Si2CGe [Pmc21], -1.5% biaxial strain in the (100) plane, other dimensions held | GFN1-xTB (tight binding) | energy relative to the unstrained structure 7.267 meV per atom | avg. in-plane stress (+ = tension) -4.921 GPa
TlCuO$_{2}$ [No. 194], (0001) biaxial strain, ε = +1.5% | SevenNet-l3i5 (machine-learned potential) | energy relative to the unstrained structure 2.748 meV per atom | avg. in-plane stress (+ = tension) 1.811 GPa
TiNbNi$_{2}$Zn$_{2}$ [No. 164], (0001) biaxial strain, ε = +1.5% | SevenNet-l3i5 (machine-learned potential) | energy relative to the unstrained structure 5.360 meV per atom | avg. in-plane stress (+ = tension) 4.119 GPa
CsRb$_{2}$Ag$_{3}$As$_{2}$ [No. 166], (0001) biaxial strain, ε = -1.5% | PET-MAD-S 1.6 (machine-learned potential) | energy relative to the unstrained structure 1.585 meV per atom | avg. in-plane stress (+ = tension) -0.561 GPa
ZrTa2Fe3 [P4/mmm], +2.4% biaxial strain in the (001) plane | DFT (PBEsol) (remark: doubtful) | energy relative to the unstrained structure 15.48 meV per atom
UAu2 [Cmmm], +1% biaxial strain in the (001) plane | SevenNet-l3i5 (machine-learned potential) | energy relative to the unstrained structure 2.999 meV per atom | avg. in-plane stress (+ = tension) 2.251 GPa
β-moly disilicide [No. 180], (10$\bar{1}$0) biaxial strain, ε = +0.8% | DFT (PBEsol) | energy relative to the unstrained structure 2.581 meV per atom | avg. in-plane stress (+ = tension) 4.013 GPa
B20 RuGe [No. 198], ε = +1.5% along [001], all other strain components zero | DFT (r2SCAN) | energy relative to the unstrained structure 2.313 meV per atom | stress along the uniaxial loading direction (positive for tension) 3.653 GPa
Sr$_{3}$Zn$_{2}$Sn$_{2}$ [No. 71], (001) biaxial strain, ε = +1.5% | SevenNet-0 (machine-learned potential) | energy relative to the unstrained structure 2.326 meV per atom | avg. in-plane stress (+ = tension) 0.794 GPa
scandium sesquitelluride [No. 70], (100) biaxial strain, ε = +1% | DFT (r2SCAN) | energy relative to the unstrained structure 1.407 meV per atom | avg. in-plane stress (+ = tension) 0.776 GPa
HfSiO4 [F-43m], -2.4% uniaxial strain along [110] | SCAN+rVV10 | energy relative to the unstrained structure 2.969 meV per atom | stress along the uniaxial loading direction (positive for tension) -1.623 GPa
PbBi$_{2}$S$_{4}$ [No. 166], (0001) biaxial strain, ε = -2% | rev-vdW-DF2 | energy relative to the unstrained structure 6.295 meV per atom | avg. in-plane stress (+ = tension) -1.915 GPa
GeSi$_{7}$ [No. 166], (0001) biaxial strain, ε = +2.4% | SevenNet-l3i5 (machine-learned potential) | energy relative to the unstrained structure 9.223 meV per atom | avg. in-plane stress (+ = tension) 2.528 GPa
hexagonal SrNiO3 [P63/mmc], +0.8% biaxial strain in the (11-20) plane | AM05 | energy relative to the unstrained structure 0.990 meV per atom | avg. in-plane stress (+ = tension) 1.814 GPa
TaNbW6 [P4/mmm], +2% biaxial strain in the (001) plane | PET-MAD-S 1.6 (machine-learned potential) | energy relative to the unstrained structure 14.41 meV per atom | avg. in-plane stress (+ = tension) 6.871 GPa
Ge$_{7}$C [No. 25], (010) biaxial strain, ε = +2% | PET-OMat-S (machine-learned potential) | energy relative to the unstrained structure 7.901 meV per atom | avg. in-plane stress (+ = tension) 2.941 GPa